First-principles data

| Crystal | Symmetry | System | Theory | Remark | Top optical phonon [cm-1] |
|---|---|---|---|---|---|
| ZrCuZn2 | F-43m | - | DFT-PBEsol | without LO-TO splitting | 226 |
| ordered Sn0.0625Ge0.75Si0.1875 | P3m1 | -1.5% equibiaxial strain in (0001) | PET-MAD-S 1.6 (machine-learned potential) | without LO-TO splitting | 399 |
| B11 TiAu | P4/nmm | +1.6% uniaxial strain along [001] | rev-vdW-DF2 | without LO-TO splitting | 282 |
| MoTa2NbC4 | Pmmm | - | DFT-PBEsol | without LO-TO splitting | 697 |